## Pb₂CdSeTe₂ (space group No. 44), (010) surface, slab thickness = 12.4 Å
r²SCAN results
ionization potential (IP): 4.5 eV

## CsNaPH (space group P3m1), (11-20) surface, 20.3 Å film
r²SCAN results
ionization potential (IP): 3.0 eV